## 2H-molybdenum disulfide (P63/mmc, #194), (P_S–V_S) defect complex, 2H polytype, at the measured lattice, charge -1, atom: Mo with 4 S at 2.37 to 2.39 Å and 1 P at 2.40 Å, 2.4 Å from the defect
PBEsol ΔSCF on r2SCAN geometries results
remark: such values missed their lab check, which had only other elements
Mo 3d XPS chemical shift relative to the defect-free host: -0.77 eV